Simulation summary

LiTaO3 (lithium tantalum oxide) (space group Pnma, No. 62), (0 1 1) facet, outermost layer O, subsurface a half-occupied layer of Li and TaO, from the bulk band edges by DFT-HSE06 => ionization energy 8.76 eV
AsBiSe3 (space group R3m, No. 160), (0001) facet, outermost layer Se, subsurface As, from the bulk band edges by DFT-HSE06 => ionization energy 5.72 eV
Bi2Cu2O2SeTe (space group P4mm, No. 99), (1 0 0) facet, outermost layer BiCuOSe, subsurface BiCuOTe, from the bulk band edges by DFT-r2SCAN => ionization energy 4.04 eV
HfTi2Ni4Sb4 (hafnium titanium nickel antimonide) (space group I-42m, No. 121), (0 0 1) facet, outermost layer HfSb2, subsurface 2 Ni, from the bulk band edges by DFT-HSE06 => ionization energy 4.90 eV
Ca3Fe4V6O24 (calcium iron vanadium oxide) (space group P-1, No. 2), (0 0 1) facet, outermost layer FeO2, subsurface V, from the bulk band edges by r²SCAN+U => ionization energy 7.62 eV
åkermanite (Ca2MgO7Si2), (0 0 1) facet, outermost layer a half-occupied layer of Ca, subsurface 2 O, from the bulk band edges by DFT-r2SCAN => ionization energy 4.12 eV
BaNi2V2O8 (barium nickel vanadium oxide) (space group R-3, No. 148), (01-15) facet, outermost layer O, subsurface 2 O, from the bulk band edges by r²SCAN+U => ionization energy 7.37 eV
B2CrGaO6 (space group R-3, No. 148), (01-12) facet, outermost layer a half-occupied layer of O, subsurface a half-occupied layer of B2O2, a half-occupied layer of O and GaCr, from the bulk band edges by DFT-HSE06 => ionization energy 9.17 eV